Simulation summary

Compound  Space group  Case  Functional  Remark  Result  experiment
lithium indium ditelluride(11-20)  #156  slab thickness = 11.3 Å  PET-OMat-S (machine-learned potential)  -  surface energy 0.2 J/m2  -
Mg2SnS3  P-3m1  (10-10) surface, 16.4 Å film  PET-OMat-S (machine-learned potential)  -  surface energy 0.6 J/m2  -
Fe₅Si₃  #193  Mn-for-Fe substitution (8-fold site), 1-in-20 replacement  PBEsol  -  lattice constant a 6.624 Å; lattice constant c 4.629 Å; mean distance from the doped site to its 8 nearest neighbours 2.344 Å; change in volume per atom 0.315 %  -
MgZnO2  Pmn21  -  PBE  -  calculated band gap 1.9 eV  Mg0.5Zn0.5O (alloy): band gap = 4.5 eV (film, metastable solid solution)
TiTaCoAl3  Amm2  -  r2SCAN  -  lattice constant a 3.948 Å; lattice constant b 3.682 Å; lattice constant c 12.14 Å; density 6.939 g/cm³; mean distance to the nearest neighbour 2.633 Å; shortest distance between two atoms 2.575 Å  -
tin(II) tungstate(110)  #109  slab thickness = 9.5 Å  r2SCAN  -  mean distance to the nearest neighbour 1.861 Å; distance between the film's outermost nuclei 9.495 Å; shortest distance between two atoms 1.718 Å  -
BeBrCl  Ima2  -  r2SCAN+D3(BJ)  -  density 2.841 g/cm³; mean distance to the nearest neighbour 2.080 Å; lattice constant a 5.358 Å; lattice constant b 5.409 Å; lattice constant c 10.03 Å; mean distance from Br to its 2 nearest neighbours 2.190 Å  -
ZrPtS₂Se₂  #156  neutral antisite Se on the Pt sublattice, 24-atom cell, μ_i = μ_i(pure element)  r2SCAN+D3(BJ)  -  formation energy 2.2 eV  -
B₂CSe  #160  atomically thin sheet, 2L  HSE06@PBE  doubtful  ionization energy 4.5 eV  -
dipotassium trisulfide(100)  #36  slab thickness = 14.7 Å  PBE  -  calculated band gap 1.3 eV  -
CdZnSb₃I(010)  #9  slab thickness = 10.0 Å  LDA  -  surface energy 0.6 J/m2  -
In₂BAs₃  #156  Ge-for-B substitution, biaxially strained by +3% in the ordered crystal's own (0001) plane, 1 out of 4  revPBE  doubtful: it includes the strain energy of another functional's geometry  substitution energy -2.1 eV  -
GaAl2As3  Imm2  -  PBE  doubtful: it includes the strain energy of another functional's geometry  formation energy -0.4 eV/atom  -
monoclinic zirconium oxide  -  neutral O vacancy (4-fold site), 24-atom host supercell, Zr-rich regime  PBE  -  formation energy 0.8 eV  -
RuNiSi2  P4/mmm  -  PBEsol  without LO-TO splitting  highest zone-center phonon frequency 451 cm-1  -
LaCuGe  #194  -  PBEsol  -  lattice constant a 4.280 Å; lattice constant c 8.026 Å; density 7.174 g/cm³; mean distance to the nearest neighbour 2.708 Å; shortest distance between two atoms 2.471 Å  -